Simulation summary

Mn₄NaO₈ [C2/m] / r²SCAN+U+rVV10 / volume per atom: 12.3 Å^3/atom
Sn₂AgSbTe₄ [P4/mmm] / r²SCAN+rVV10 / magnetization M: 0.00 μ_B/atom